Calculated properties

- manganese monochloride (Pm-3m): r2SCAN+U+rVV10 magnetic moment per atom 0.00 Bohr magnetons per atom